{"compound": "step in which adsorbed C₂H₂ and adsorbed O react to give adsorbed CHC and adsorbed OH on Mo(110)", "method": "harmonic transition-state theory on optB88-vdW//rev-vdW-DF2", "remark": "the same calculation in rev-vdW-DF2 missed its lab check on barriers", "log10 of the forward rate constant in s⁻¹ (200 °C, per site at unit coverages)": -5.0, "log10 of the forward rate constant in s⁻¹ (300 °C, per site at unit coverages)": -1.8, "log10 of the forward rate constant in s⁻¹ (400 °C, per site at unit coverages)": 0.4, "log10 of the backward rate constant in s⁻¹ (300 °C, per site at unit coverages)": 7.7}
{"compound": "SrNiSn₃", "space_group": "#107", "system": "geometry optimized at the r²SCAN level", "method": "HSE06 + Boltzmann transport with a constant mean free path", "remark": "not checked against measurements", "transverse orbital magnetoresistance Δρ/ρ (averaged over three axes, with field times mean free path at 100 T nm) [%]": 2.3, "transverse orbital magnetoresistance Δρ/ρ (averaged over three axes, with field times mean free path at 1000 T nm) [%]": 50, "longitudinal orbital magnetoresistance Δρ/ρ (averaged over three axes, with field times mean free path at 100 T nm) [%]": 1.5, "longitudinal orbital magnetoresistance Δρ/ρ (averaged over three axes, with field times mean free path at 1000 T nm) [%]": 23}
{"compound": "SiO₂ on (110)-oriented Si₀.₇₅Ge₀.₂₅ strained to match the silicon lattice", "system": "Si atom (bonded to 1 O at 1.88 Å and 3 Si at 2.33 to 2.37 Å; 2.5 Å from the defect's centre; 0.7 Å into the Si0.75Ge0.25 from the interface) at interstitial H (charge +1; 1.3 Å into the amorphous SiO2 from the interface) in a stack", "method": "PBEsol ΔSCF on HSE06 geometries", "remark": "atoms' shifts narrowly missed their lab check; one small model of the interface; the frozen core made Si's shifts 12% too large in test molecules", "core-level Si 2p binding-energy shift (relative to the mean line inside the Si0.75Ge0.25 without the defect) [eV]": 1.24, "initial-state part of the Si 2p shift (relative to the mean line inside the Si0.75Ge0.25 without the defect) [eV]": 1.20, "final-state (screening) part of the Si 2p shift (relative to the mean line inside the Si0.75Ge0.25 without the defect) [eV]": 0.04}
{"compound": "single nitrogen atom on a pristine suspended single-layer 1H-WS₂ membrane", "system": "at its landing site", "method": "r2SCAN+rVV10", "harmonic wavenumber of the guest with the sheet held still (highest mode) [cm-1]": 815, "harmonic wavenumber of the guest with the sheet held still (2nd highest mode) [cm-1]": 179}
{"compound": "a-InGaZnO (In:Ga:Zn = 2:1:1)", "system": "Ga atom (bonded to 5 O; 2.43 Å from the defect) at an O vacancy holding one H (charge +1; as H on metal; the missing O was bonded to 2 Ga and 1 Zn; nearest metals Ga at 1.9 Å, Zn at 1.9 Å, Ga at 2.4 Å, Ga at 2.4 Å and Ga at 3.4 Å)", "method": "DFT (r2SCAN)", "remark": "such values missed their lab check; a learned potential made the glass; the sign means little, as η is near 1", "quadrupole coupling C_Q of ⁷¹Ga [MHz]": -9.9, "field-gradient asymmetry η": 0.95}
{"compound": "the gas-phase reaction SbMe3 → SbMe2 + Me", "method": "a collision-limit estimate on ωB97M-V//PBE0-D3(BJ)", "remark": "not checked against measurements", "log10 of an upper bound on the high-pressure rate constant in s⁻¹ (200 °C)": -9.0, "log10 of an upper bound on the high-pressure rate constant in s⁻¹ (300 °C)": -4.3, "log10 of an upper bound on the high-pressure rate constant in s⁻¹ (400 °C)": -0.9}
{"compound": "Si-O bond breaking by HF(aq) plus H₃O⁺(aq) in SiO₂ modeled as a Si(OH)₂F-OSiH₃ cluster", "system": "with 3 extra water molecules treated explicitly, 1 mol L⁻¹ preassembled etchant, via an associative pathway", "method": "LC-ωPBE-D3(BJ)/SMD//B3LYP-D4", "remark": "this method missed its lab check; in ωB97M-V/SMD it lies below a neighboring minimum, so is no barrier from that side", "Gibbs energy of the second transition state relative to the separated reactants (H transfer, 25 °C) [kJ/mol]": 30.6}
{"compound": "CH₃CN on Co(0001)", "method": "rev-vdW-DF2", "zero-point energy change on adsorption [eV]": 0.02, "net Bader charge on the adsorbate [e]": -0.80, "work function change on adsorption (one adsorbate per 0.85 nm²) [eV]": -0.58, "highest harmonic wavenumber of the adsorbate [cm-1]": 3031}
{"compound": "cleavage of hydrogen from surface-bound CH₃C(CH₂)N, with CH₂C(CH₂)N and H both staying adsorbed, on TaSi₂(10-12) terminated by silicon", "method": "RPBE//rev-vdW-DF2", "remark": "the surface itself rearranges", "activation barrier from the adsorbed reactant [eV]": 1.42}
{"compound": "HfZrO₄", "space_group": "#65", "system": "B interstitial (Bᵢ)", "method": "r2SCAN with HSE06 band edges", "remark": "a lower state may be missing; the carriers may be the host's own; a charge may not be stable; the host's gap may be too narrow; the carriers probably lie mostly on the host's atoms", "transition level above valence band (-3/-4) [eV]": 4.81, "transition level below conduction band (-3/-4) [eV]": 0.49}
{"compound": "Cu₂HfIn", "space_group": "#225", "system": "(111) surface orientation, in-plane transport direction orthogonal to [10-1], no grain boundaries, purely diffuse surface scattering", "method": "r2SCAN + a Boltzmann size-effect model", "remark": "not checked against measurements; its bulk resistivity comes from a calculation that missed its lab check", "thin-film resistivity at 295 K (5 nm thick) [μΩ cm]": 28.3, "thin-film resistivity at 295 K (10 nm thick) [μΩ cm]": 20.2, "thin-film resistivity at 295 K (20 nm thick) [μΩ cm]": 16.2}
{"compound": "SiClCH₂CHCH₂(ads) → CH₂CHCH₂(ads) + SiCl(ads) on RhSi(011) with Si termination, MnP structure type, axes b < a < c", "method": "RPBE//rev-vdW-DF2", "remark": "not checked against measurements", "reaction energy (each species adsorbed separately) [eV]": -0.22}
{"compound": "cassiterite (SnO₂)", "system": "Mg at the Sn position (Mg_Sn), charge 0, spin 1, about C2v symmetry, nucleus: Sn with 6 O at 1.99 to 2.18 Å, 2.18 Å from the atom with the most spin, mean of 2 alike", "method": "r2SCAN on HSE06 geometries", "remark": "the isotropic part lacks core polarization", "isotropic ¹¹⁹Sn hyperfine coupling a [MHz]": 61.7, "axial ¹¹⁹Sn hyperfine coupling b (A∥ = a + 2b) [MHz]": 2.96}
{"compound": "gaseous BiCl2I", "method": "PBE0-D3(BJ)", "Bi-Cl distance (centre to ligand) [Å]": 2.429, "Bi-I distance (centre to ligand) [Å]": 2.782, "intrinsic atomic orbital charge on the central Bi [e]": 0.99, "Bader charge on the central Bi [e]": 1.39}
{"compound": "amorphous SiO₂ with 4.1 OH per 100 Å² of surface", "system": "reaction O-H* + Ru(dmbd)(CO)3 → O-Ru(CO)3(dmbd·H)* (Ru(dmbd)(CO)3 = tricarbonyl(2,3-dimethylbutadiene)ruthenium) at a full inhibitor layer of bis(dimethylamino)dimethylsilane (bound by SiMe2(NMe2)2 + H* → SiC4H12N* + C2H7N; 2.1 per nm²), lateral cell area: 1.45 nm²", "method": "r2SCAN+rVV10", "remark": "one patch of a glass that a learned potential made; the slab has a lower form", "reacting H-C distance at the transition state [Å]": 1.45, "reacting Ru-O distance at the transition state [Å]": 2.20, "reacting O-H distance at the transition state [Å]": 1.25, "reacting Ru-C distance at the transition state [Å]": 2.29}
{"compound": "pristine Cu(111)", "system": "tetrakis(ethylmethylamido)hafnium adsorbed on a full inhibitor layer of acetylacetone (enol) (bound by Hacac → C5H7O2* + ½ H2; 2.7 per nm²), surface cell area 1.48 nm², p = 10 Pa", "method": "transition-state theory on r2SCAN+rVV10", "remark": "not checked against measurements; the inhibitors move aside, over an unknown barrier; with estimated vibrations", "log10 of the equilibrium fractional coverage by the intact molecule, ignoring reactions (250 °C)": -5.3}